First-principles data

[r²SCAN+U] La4Ti5Si4O22 (C2/m, monoclinic), neutral missing O atom: total magnetic moment difference (cell with one vacancy minus perfect cell) = 0.00 μB
[r²SCAN+U] calcite-type VBO3 (R-3c): E_form = -2.64 eV/atom